Simulation summary

DD-PBE0 on HSE06 geometries predicts that a zinc–silicon defect pair (Zn_Ga–Si_Ga) in monoclinic gallia (charge +1, spin 1/2, on the Ga site with 4 O at a mean 1.84 Å and the Ga site with 4 O at a mean 1.84 Å, about C1 symmetry, nucleus: Ga with 4 O at 1.82 to 1.87 Å, 3.25 Å from the atom with the most spin) has a Voronoi spin population of the atom of -0.003 electrons. r²SCAN on HSE06 geometries gives palladium on the gallium site (Pd_Ga) in cubic gallium(III) phosphide (charge 0, spin 3/2, about Td symmetry, nucleus: P with 4 Ga at 2.36 to 2.37 Å, 5.94 Å from the atom with the most spin, mean of 12 alike) (remark: the ground state is unsure) a Voronoi spin population of the atom of 0.033 electrons. HSE06 gives Ca on Hf's site next to a vacancy of O in monoclinic HfO2 (space group P21/c) (charge -1, spin 1/2, on the O site with 3 Hf at a mean 2.08 Å, about C1 symmetry, nucleus: Hf with 7 O at 2.04 to 2.25 Å, 3.38 Å from the atom with the most spin) a Voronoi spin population of the atom of 0.006 electrons and a N_d↑ − N_d↓ in the atom's PAW sphere of 0.006 electrons. DD-PBE0 on HSE06 geometries gives silver on a lattice site (Ag_Si) in diamond cubic silicon (charge +1, spin 1, about Cs symmetry, nucleus: Si with 3 Si at 2.33 to 2.35 Å and 1 Ag at 2.49 Å, with the most spin) (remark: the ground state is unsure) a Voronoi spin population of the atom of 0.287 electrons. PBEsol on HSE06 geometries gives a titanium–hafnium defect pair (Ti_Al–Hf_Al) in w-aluminum nitride (charge -1, spin 3/2, about C1 symmetry, nucleus: Hf with 4 N at 2.02 to 2.15 Å, part of the defect, 2.75 Å from the atom with the most spin) (remark: the ground state is unsure) a Voronoi spin population of the atom of 0.481 electrons. HSE06 gives Te on As's site next to a vacancy of Ga in zinc-blende GaAs (space group F-43m) (charge 0, spin 1, about C3v symmetry, nucleus: Te with 3 Ga at 2.64 Å, part of the defect, 3.68 Å from the atom with the most spin) (remark: the ground state is unsure; probably depends on the cell's size) a Voronoi spin population of the atom of 0.016 electrons, a site-projected net spin of s character (PAW sphere) of -0.001 electrons, an integrated p spin density inside the atomic PAW sphere of 0.010 electrons and a N_d↑ − N_d↓ in the atom's PAW sphere of 0.003 electrons. r²SCAN on HSE06 geometries predicts that B on Si's site next to F on C's site in 4H-SiC (space group P63mc) (4H polytype, charge +1, spin 1/2, on the hexagonal site of Si and the quasi-cubic site of C, about C1 symmetry, nucleus: Si with 4 C at 1.88 to 1.89 Å, 2.9 Å from the atom with the most spin) (remark: this charge is never the stable one) has a Voronoi spin population of the atom of 0.029 electrons. PBEsol on HSE06 geometries gives silver on the aluminum site (Ag_Al) in corundum (aluminium oxide) (charge 0, spin 1, about C3 symmetry, nucleus: Al with 6 O at 1.82 to 1.99 Å, 3.25 Å from the atom with the most spin, mean of 3 alike) a Voronoi spin population of the atom of 0.001 electrons.